Simulation summary

DFT (r2SCAN) predicts that cubic K2Sn2S3 (I2_13) has an electronic dielectric permittivity εel (r2SCAN meta-GGA) of 5.69.
DFT (r2SCAN) gives monoclinic Hg3Al2Se6 (C2) an electronic dielectric permittivity εel (r2SCAN meta-GGA) of 7.58.